Q: What does optB88-vdW//rev-vdW-DF2 give for the elementary step CH3CH2OH* → CH3CH2O* + H* on Mo(110) precovered with 2.3 cyclopentadienyl groups per nm² (1.75 nm² of surface per periodic cell) (remark: the same calculation in rev-vdW-DF2 missed its lab check on clean surfaces' barriers; any barrier to entering the layer is left out)?
A: The energy of the activated complex relative to the reactant in the gas phase is -0.53 eV.